Computed values

At the r2SCAN+rVV10 level, polar o-HfO2 with 6.25% of the cations replaced by Cr and 1.56% of the O sites left vacant as compensation (stress-free, one quasi-random Hf30Cr2O63 cell) shows a mean static dielectric constant at fixed strain of 20.4, a low-frequency dielectric constant along [100], the long axis, at constant strain of 18.4, an ε_22^S (static) of 21.9 and a static dielectric tensor component ε_33 at fixed strain, with 3 along the polar axis c of 20.9. At the DFT-r2SCAN level, a Ga atom (neighbours O at 1.81, 1.83, 1.87 and 1.88 Å; nearest metal Zn at 3.01 Å) in amorphous InGaZnO4 generated with a cooling rate of 3 K/ps (defect-free, quenched sample 1) (remark: not checked against measurements; a learned potential made the glass) shows an initial-state Ga 1s core-level binding energy shift relative to the Ga average in the defect-free film of -0.30 eV. According to optB88-vdW//rev-vdW-DF2, the reaction Si3H8* → SiH3SiH2* + SiH3* on Si-terminated NbSi2(10-12) (remark: the same calculation in rev-vdW-DF2 missed its lab check; it probably has a faster way to split; no saddle was found on the path) has an activation energy along the proposed path, from the adsorbed reactant of 0.00 eV and a barrier along the proposed path, relative to the gas-phase reactant of -1.12 eV. At the rev-vdW-DF2//r2SCAN+rVV10 level, bare Ru(0001) following sulfur adsorption, 7.9 × 10¹⁴ cm⁻² S added (0.76 nm² cell) (remark: r2SCAN+rVV10 missed its lab check on level shifts) shows a surface work function of 5.19 eV and a ΔWF vs. unmodified surface of -0.04 eV. According to CCSD(T)//ωB97X-D3(BJ), gaseous AlF3 (name: aluminium trifluoride) (remark: not checked against measurements) has a vertical first electron affinity of 0.13 eV, an adiabatic electron affinity (EA_a) of 0.92 eV and a VDE of the anion of 2.10 eV. At the rev-vdW-DF2//r2SCAN+rVV10 level, the reaction Hf(NMe2)4 → Hf(NMe2)3* + NMe2* (dissociative adsorption) on Al(111) surface, no adsorbates or surface termination groups (1.10 nm² cell) (remark: not checked against measurements) shows an E_ads before reaction (negative = bound) of -1.76 eV, a reaction energy ΔE, separated reactants → product of -1.21 eV and an E_rxn at the most stable site found (product vs. separated reactants) of -1.40 eV. At the r2SCAN on HSE06 geometries level, Ge on Si's site next to Ge on Si's site in α-quartz SiO2 in P3221 (charge -1, spin 1/2, about C1 symmetry, nucleus: Ge with 4 O at 1.79 to 1.92 Å, part of the defect and with the most spin) (remark: this charge is never the stable one; the sign means little, as η is near 1) shows a ⁷³Ge NQCC (eQV_zz/h) of -31.0 MHz. At the RPBE//rev-vdW-DF2 level, the H-transfer step from adsorbed CHCHCHCHCH to the Mo(110) surface, CHCHCHCHCH* → CHCHCCHCH* + H* (remark: not checked against measurements) shows a ΔE_rxn (species adsorbed separately) of -0.38 eV. According to DFT-r2SCAN, an In atom (bonded to 6 O at 2.11 to 2.39 Å) in a-InGaZnO (In:Ga:Zn = 3:2:1) (defect-free, quenched sample 1) (remark: such values missed their lab check, which had only other elements; a learned potential made the glass) has a C_Q (e²qQ/h) of ¹¹⁵In of 166 MHz and an asymmetry η_Q of the quadrupole coupling tensor of 0.46. At the DD-r2SCAN level, a C-on-N substitution (C(N)) in wurtzite aluminum nitride (net spin 0 μB at charge +5 and 1 μB at charge +4, in a metastable form at charge +4) (remark: it has rearranged away from the named sites; an unsure charge correction; such values missed their lab check) shows an E_rel (q = +5, from the q = +4 geometry) of 1.09 eV, a Huang–Rhys S of the final charge state +5 after a vertical transition at the geometry of charge state +4 of 27, an effective mode energy in charge state +5, one-dimensional +5/+4 configuration coordinate of 35 meV, an E_rel (q = +4, from the q = +5 geometry) of 1.19 eV, a Huang–Rhys S of the final charge state +4 after a vertical transition at the geometry of charge state +5 of 24 and an effective mode energy in charge state +4, one-dimensional +5/+4 configuration coordinate of 44 meV. At the ωB97M-V//ωB97X-D3(BJ) level, the gas-phase dissociation ZrEt⁺ (rearranged) → Zr⁺ + C2H5 (remark: not checked against measurements; an atom's spin-orbit lowering may be too small) shows an E_diss at 0 K of 3.11 eV. At the DFT-r2SCAN level, monoclinic ZrO2 of space group P21/c doped with Gd (3.12% of cation sites) and Sc (3.12% of cation sites), compensated by vacancies on 1.56% of O sites (stress-free, one quasi-random Zr30GdScO63 cell) (remark: not checked against measurements) shows an energy referenced to the polar Pca21 structure of -44.7 meV per formula unit. According to DD-PBE0 on r2SCAN geometries, an extra Al atom in organosilicate glass (SiCOH) with CH2 as a quarter of its bridges (charge +1, mean over cells) (remark: not checked against measurements; the glass is a bond-switching model; an electronic state is unsure) has an energy barrier to migrate 10 Å from the most stable site of 3.69 eV. According to r2SCAN+rVV10, single Bi atom on unsupported graphene with a six-carbon pore, one hexagon in size, whose 6 pore-edge atoms are substituted by N (remark: this method missed its lab check) has an E_ads at the most favorable site, referenced to the isolated atom, positive for binding of 3.98 eV, an adsorption energy at the most stable site relative to bulk Bi, negative if more stable than the bulk of -1.43 eV and a most favorable site energy, adatom on the perfect sheet as reference of -3.80 eV. According to B2GP-PLYP-D3(BJ)//ωB97X-D3(BJ), the gas-phase ion-pair formation e⁻ + SiFCl2Br → SiFClBr⁺ + Cl⁻ + e⁻ (remark: not checked against measurements) has a minimum energy thermochemically required for the reaction at 0 K of 9.15 eV. According to DFT-HSE06, the O-site N dopant in amorphous InGaZnO (In/Ga/Zn = 4/1/1) (mean over 4 sites with 3 In around the replaced O) (remark: a learned potential made the glass; not checked against measurements, and a related check on crystals missed; the RPA puts such levels lower in energy) has an E_c − ε(−1/+1) of 0.34 eV. According to LAK on r2SCAN geometries, an O atom (bonded to 2 Ga and 1 Zn at 1.81 to 1.91 Å) in a-InGaZnO (In:Ga:Zn = 3:1:2) (defect-free, quenched sample 4) (remark: such values missed their lab check; a learned potential made the glass) has a nuclear quadrupole coupling constant C_Q of ¹⁷O of 2.13 MHz. According to scalar-relativistic MP2, an isolated neutral Nb–Ir atom pair (lowest electronic state found, relative to the separate atoms) (remark: not checked against measurements) has an E_int at R = 0.4 Å of 7268.5 eV, an E_int at R = 0.45 Å of 5076.6 eV, an E_int at R = 0.5 Å of 3584.6 eV, an E_int at R = 0.6 Å of 1920.0 eV, an E_int at R = 0.7 Å of 1104.2 eV and an E_int at R = 0.8 Å of 649.4 eV. At the PBE0-D3(BJ)//ωB97X-D3(BJ) level, gaseous RuCl3(OH) (name: trichloro(hydroxo)ruthenium) (remark: not checked against measurements) shows a first vertical ionization energy of 9.41 eV, an adiabatic ionisation energy of 9.28 eV, a vertical first electron affinity of 2.59 eV, an adiabatic electron affinity (EA_a) of 3.86 eV and a VDE of the anion of 4.24 eV. At the r2SCAN ΔSCF on r2SCAN+rVV10 geometries level, a C atom (bonded to 3 H and Al; one of 2 alike) of intact adsorbed AlMe2(OiPr) on amorphous Al2O3 with 7.2 OH per nm² (coverage 0.90 per nm²) (remark: not checked against measurements; one small patch, and a learned potential made the glass; the surface is metastable, as it has a lower form; a bond of the surface opens) shows a C 1s binding energy shift relative to C bonded to 3 H and Al in gas-phase AlMe2(OiPr) of -1.40 eV, an initial-state part of the C 1s shift (relative to C bonded to 3 H and Al in gaseous AlMe2(OiPr)) of -0.51 eV and a final-state (screening) part of the C 1s shift (relative to C bonded to 3 H and Al in gaseous AlMe2(OiPr)) of -0.89 eV. At the r2SCAN-D4/SMD//B3LYP-D4 level, Si–N bond cleavage in the silicon nitride cluster model Si(NH2)3-N(SiH3)2 by HF with HCl in aqueous solution (3 further explicit waters, etchant at 1 mol/L, its parts already together, associative path) (remark: this method missed its lab check; the change with temperature is unreliable; probably overstates the barrier, as another protonated group would leave first; ωB97M-V's Si-N barriers are far below those from measured etch rates) shows a base-10 logarithm of the per-bond Eyring rate in s⁻¹ at 80 °C and a pre-associated etchant concentration of 1 mol L⁻¹ of 1.6. According to DFT-HSE06, an In-on-Zr substitution (In(Zr)) in ordered Hf0.5Zr0.5O2 in Cmmm (with the pure elements as reservoirs) (remark: a lower state may be missing; a hybrid suits this metal reservoir poorly; not checked against measurements) has a defect formation energy with E_F halfway between the VBM and CBM of 6.14 eV, a thermodynamically stable charge state at E_F = E_VBM + E_g/2 of -1 e, a defect formation energy ΔH_D,q (q = +1, E_F = E_V) of 8.20 eV, a defect formation energy ΔH_D,q (q = 0, E_F = E_V) of 8.41 eV and a defect formation energy ΔH_D,q (q = -1, E_F = E_V) of 8.80 eV. According to r2SCAN+rVV10, Ge-doped tetragonal ZrO2 (P42/nmc) with 6.25% of the cation sites substituted (stress-free, one quasi-random Zr30Ge2O64 cell) (remark: not checked against measurements) has a ⟨ε_∞⟩ of 5.04. At the DFT-r2SCAN level, substitutional P on Ru sites at the RuAl(110)/3C-SiC(111) interface (Si-terminated SiC) (most stable site, one solute atom per 1.64 nm², matched at 13:20 surface cells, rotated by 16.1°, SiC strained by 0.8% and -1.3%) (remark: an idealized interface, with no sites tried inside the SiC; the host has moments that may be an artifact) shows a shortest P-Si distance from the solute of 2.43 Å, a shortest P-Ru distance from the solute of 2.44 Å, a shortest P-Al distance from the solute of 2.45 Å, a Bader charge of the phosphorus solute of -1.42 e, a μ_Hirshfeld(P solute) of 0.00 μ_B and a V_Vor(P solute) of 14.8 Å^3. According to r2SCAN-D4//ωB97X-D3(BJ), gaseous Zn(NMe2)2 (name: bis(dimethylamido)zinc) (remark: not checked against measurements; the ion is at best metastable) has an adiabatic electron affinity (EA_a) of 0.14 eV and a VDE of the anion of 1.16 eV. At the RPBE//rev-vdW-DF2 level, Ta(NH3)F4 adsorbed on the nitrogen-terminated (10-11) face of epsilon-phase TaN (remark: the same calculation in rev-vdW-DF2 missed its lab check) shows a formation energy relative to Ta(s), HF(g), NH3(g) and H2(g) of -6.88 eV. According to optB88-vdW//rev-vdW-DF2, the reaction Ir(acac)(CO)2* → Ir(CO)2* + acac* on Si-terminated IrSi(011) (axes b < a < c) (acac: acetylacetonate) (remark: the same calculation in rev-vdW-DF2 missed its lab check) has an activation barrier relative to the adsorbed reactant of 0.08 eV and a TS energy vs. gas-phase reactant of -2.56 eV. At the r2SCAN ΔSCF on r2SCAN+rVV10 geometries level, a C atom (bonded to 3 H and C) of intact adsorbed EtSH on adsorbate-free Co (0001) facet (coverage 1.19 per nm²) (remark: not checked against measurements; at best metastable, as a reacted form is lower; the hole is probably overscreened in this small cell) shows a core-level C 1s binding-energy shift (relative to C bonded to 3 H and C in gaseous EtSH, after adding the adsorbate-free surface's work function) of -0.51 eV and a final-state (screening) part of the C 1s shift (relative to C bonded to 3 H and C in gaseous EtSH, after adding the adsorbate-free surface's work function) of -1.88 eV. At the DD-r2SCAN level, a Cl–F defect pair (Cl(O)–F(O)) in monoclinic zirconia (in its lowest form at each charge) (remark: not checked against measurements) shows a lowest principal value of the elastic dipole tensor for q = +2, E_F = E_VBM (positive = expansive) of -3.3 eV, an intermediate principal value of the elastic dipole tensor (positive = expansive) for charge state +2, Fermi level at the VBM of 6.2 eV and a largest principal elastic dipole component, q = +2, Fermi level referenced to and set at the VBM (positive sign for lattice dilation) of 21.6 eV. At the B2GP-PLYP-D3(BJ)//ωB97X-D3(BJ) level, Cl⁻ production by DEA to gas-phase IrHCl2 with IrHCl as the neutral fragment (remark: not checked against measurements) shows a minimum energy thermochemically required for the reaction at 0 K of 0.26 eV. According to DFT-HSE06, V_O–H complex near the a-SiO2/a-InGaZnO4 interface, model 2 (0.5 Å into the amorphous InGaZnO4 from interface 2) (remark: one site in one model; shallow levels aren't counted; the passivant doesn't stay bonded at the defect; includes a wider rearrangement of the stack) has a stable defect charge at E_F − E_V = 0, with E_V that of a-InGaZnO4 of 3 e and a stable charge state with the Fermi level at the conduction band minimum of a-InGaZnO4 of 1 e. According to rev-vdW-DF2, RuO4 adsorbed on the C2H5-precovered Al-terminated RuAl(100) surface (4.7 C2H5/nm²) (1.07 nm² cell) (remark: the layer rearranges into a higher form than its reference, and a lower one may exist) has a nearest surface Al distance from adsorbate Ru of 2.45 Å, a shortest Ru-Ru bond length at the adsorbate/surface interface of 2.53 Å, a nearest surface Al distance from adsorbate O of 1.88 Å and a longest Ru-O bond length in the adsorbate of 2.06 Å.